Simulation summary

the gas-phase dissociative electron attachment e⁻ + Si(OMe)3(dmae) → Si(OMe)3 + dmae⁻, dmae: 2-dimethylaminoethoxo; PBE0-D3(BJ)//ωB97X-D3(BJ) (remark: not checked against measurements); thermodynamic threshold energy at 0 K 3.40 eV
amorphous In-Ga-Zn oxide (In:Ga:Zn = 3:1:1), Zn atom (with a share of the trapped electrons; neighbours O at 1.94, 2.10 and 2.41 Å; nearest metal Ga at 2.43 Å; 2.78 Å from the defect) at interstitial H (charge -1; as a hydroxyl; nearest metals In at 2.6 Å, Zn at 2.8 Å, In at 2.8 Å, In at 2.9 Å and In at 3.0 Å); r2SCAN meta-GGA (remark: not checked against measurements; a learned potential made the glass; it may ionize in a larger cell; metals trap two of the electrons, and in HSE06 such forms are almost never as stable as charge +1; includes a lasting rearrangement of the glass; without the cell's charged background, about 0.2 eV higher per unit of positive charge; with the core hole its sign may differ); initial-state Zn 1s binding energy relative to the average for zinc in the defect-free film 0.60 eV; defect-induced initial-state shift in the Zn 1s binding energy of the same atom 0.35 eV
AbC CbA-derived ZrSSe/PtSe2 bilayer with the upper ZrSSe layer translated by 7/12 of the long diagonal, S-Zr-Se from the bottom, bottom-up stacking notation with anions in capitals, lattice-matched by strain, the AbC AcB registry lies at 1/3; r²SCAN+rVV10 (remark: not checked against measurements); stacking energy with respect to AbC AcB -5.21 meV per unit cell; interlayer spacing d (between the facing atomic planes) 3.125 Å; electrostatic potential jump from the vacuum below to the vacuum above -50.4 mV
α-cristobalite SiO2(101) with 4.9 single silanols per nm², band of the torsion of CH3 bonded to C (mixed with the skeletal bend at N bonded to two C and Si; rock of CH3 bonded to C; one mode per cell) at the reacting site after the step O-SiMe3* + SiH2(NEt2)2 → O-SiH2(NEt2)* + SiMe3(NEt2) (earlier: SiMe3(NMe2) binds at O-H and loses NMe2 as HNMe2), 1.6 nm² cell; r²SCAN+rVV10 (remark: not checked against measurements; the product may have lower forms; less sure, as it couples to atoms that were held); infrared intensity I⊥ (per cell, field perpendicular to the surface plane) 0.1 km/mol
gaseous TaBr5, name: tantalum pentabromide; binary-encounter-Bethe (BEB) theory on G0W0 levels//ωB97X-D3(BJ) (remark: not checked against measurements); total electron impact ionisation cross-section at 100 eV 24.1 Å²; total electron impact ionisation cross-section at 200 eV 18.0 Å²; total electron impact ionisation cross-section at 500 eV 10.1 Å²; total electron impact ionisation cross-section at 1000 eV 5.98 Å²
bare MgO(100), C atom (in CH3; bonded to 3 H, and to Mg of the surface) of the adsorbed product of the step AlMe3 → AlMe2* + Me*, coverage 0.71 per nm²; r²SCAN+rVV10 (remark: the product may have lower forms); bonded C–H distance 1.10 Å; length of the C-Mg bond to the substrate 2.16 Å; vertical distance above the highest heavy atom of the adsorbate-free surface 2.7 Å
an extra Ag atom in amorphous Al3O3N, charge +1, mean over cells; r2SCAN meta-GGA (remark: not checked against measurements; a learned potential made the glass; a lower path may be missing); overall barrier to travel 10 Å from the most stable position 2.49 eV
4H-SiC in P63mc, Si on C's site next to vanadium (V, which isn't a vacancy) on Si's site, 4H polytype, charge 0, spin 1/2, on the quasi-cubic site of C and the quasi-cubic site of Si, about C1 symmetry, nucleus: Si with 3 C at 1.88 to 1.89 Å and 1 Si at 2.19 Å, 3.77 Å from the atom with the most spin; PBEsol on HSE06 geometries; net unpaired spin inside the atomic Voronoi polyhedron 0.011 electrons
Cu substituting for Si at the symmetric Σ3 [1-10] tilt grain boundary with (112) boundary plane in fluorite CoSi2, Si substitutional site, 1.3 Å off the boundary plane, 1 solute/1.04 nm²; r2SCAN meta-GGA (remark: not checked against measurements); E_seg relative to a substitutional site in bulk CoSi2 (negative if bound) -1.20 eV
amorphous In-Zn oxide (In:Zn = 1:5), O atom (bonded to 4 Zn; 2.73 Å from the defect) at an O vacancy holding two H (charge 0; as two H on metals; the missing O was bonded to 4 Zn; nearest metals Zn at 1.7 Å, Zn at 2.0 Å, Zn at 2.1 Å, Zn at 2.6 Å and In at 3.1 Å); HSE06 on r²SCAN geometries (remark: such values missed their lab check; a learned potential made the glass); nuclear quadrupole coupling constant C_Q of ¹⁷O 4.55 MHz
diffusion of C along the Rh(111)–TaN(0001) coincidence boundary, with Ta-terminated WC-type TaN, 16:13 lattice match, 13.9° rotation, strains of 1.5% and 1.5% in TaN; RPBE (remark: the same calculation in r2SCAN missed its lab check; an idealized interface); excess energy of C on an interstitial site over the most favorable C configuration there 0.00 eV
self-supporting (101)-cut sheet of tetragonal anatase (I41/amd) TiO2 made up of 6 layers of cations, (2×1) surface supercell, unpassivated, 2 In_Ti + 1 V_O per 39 Å², dopants in the top cation layer; r²SCAN on r²SCAN+rVV10 geometries (remark: not checked against measurements); solution energy (taking up bixbyite In2O3 and giving off rutile TiO2) 1.183 eV per In; Δ(E_vac,near − E_vac,far) on doping (faces near to and far from the dopants) -0.59 eV